First-principles data

Formula & Space group & measured & Theory & Remark & Net magnetic moment [μB per atom] \\
\hline
PrMgIn6 & Fm-3m & - & r²SCAN+rVV10 & 4f moments left out & 0.00 \\
Ba2CdWO6 & I4/m & - & hybrid DFT (HSE06) & - & 0.00 \\
Pb2MgF6 & Aea2 & - & hybrid DFT (HSE06) & - & 0.00 \\
MnCrNbO6 & P312 & - & r²SCAN+rVV10 & - & 0.00 \\
Cd2UF7 & I4/mmm & - & DFT (r2SCAN) & - & 0.00 \\
Na3PbF6 & P21/c & - & DFT (r2SCAN) & - & 0.00 \\
Ba2InBSe5 & Pmc21 & - & DFT (PBE) & - & 0.00 \\
copper(II) ferrite & R3m & CuFe2O4 (spinel, Fd-3m): saturation moment per atom = 0.186 μB (0 K) & DFT (r2SCAN) & - & 0.86 \\
cubic double perovskite Ba2YBiO6 & - & - & DFT (PBE) & - & 0.00 \\
LiZr2Si2 & P4/mbm & - & DFT (PBE) & - & 0.00 \\
KVCl3 & P63/mmc & - & r²SCAN+U+rVV10 & - & 0.00 \\
Cs2Ga2Se5 & C2/c & - & DFT (PBE) & - & 0.00 \\
lithium selenogallate & P3121 & - & rev-vdW-DF2 & - & 0.00 \\
SrSiN2 & P212121 & - & DFT (r2SCAN) & - & 0.00 \\
NaSeCN & Pnma & - & DFT (PBE) & - & 0.00 \\
strontium tungstate & I41/amd & - & hybrid DFT (HSE06) & - & 0.00 \\
LaSn & Cmcm & - & DFT (PBE) & - & 0.00 \\
LuBi(BO3)2 & Pmn21 & - & DFT (r2SCAN) & - & 0.00 \\
La2MgAs2I2 & R-3m & - & DFT (PBE) & - & 0.00 \\
Mn2VO3(PO4) & Cm & - & r²SCAN+U & - & 0.91 \\
KTh2Te6 & Amm2 & - & r²SCAN+rVV10 & - & 0.00 \\
Au3Mo2F20 & P4/m & - & r²SCAN+U & - & 0.00 \\
UNb2B6 & P6/mmm & - & DFT (PBE) & - & 0.00 \\
calcite-type gallium borate & - & - & DFT (r2SCAN) & - & 0.00 \\